Calculated properties

(21-30) TbMnO<sub>3</sub> surface [P6<sub>3</sub>cm] by DFT (r2SCAN) => surface energy 1.01 J m⁻²
(10-14) CaZrAs<sub>2</sub> surface [R-3m] by DFT (r2SCAN) => surface energy 0.63 J m⁻²
Th2Zn2In [Cmmm], (010) surface by DFT (r2SCAN) => surface energy 1.22 J m⁻²
(001) tetragonal Ruddlesden–Popper La<sub>4</sub>Ni<sub>3</sub>O<sub>10</sub> surface by DFT (r2SCAN) => surface energy 1.09 J m⁻²